Computed values

* YLaGeI2, atomically thin sheet: PBE (remark: doubtful: the gap is so narrow that the bands may be inverted) electron effective mass 0.21 electron masses
* MoWS3Se (space group R3m, #160), -3% biaxial strain in the (0001) plane: GFN1-xTB (tight binding) (remark: doubtful) electron effective mass 1.37 electron masses